Calculated properties

[B3LYP-D3(BJ)] HF with TFA additive at 200 °C, 5000 Pa (remark: the pressure is the additive's, beside 1,000 Pa of HF): helper's saddle energy on nitride = -0.46 eV